Cd5S3Te2 (space group Cm), As substituting for S (site 2 of 3), 1 in 9 by HSE06 (remark: doubtful) => theoretical largest energy gap near the Fermi level 1.006 eV, max. atomic spin moment ms 0.083 μB [experiment: CdS0.6Te0.4 (alloy): optical gap 1.54 eV (film, direct allowed transition, Tauc plot)]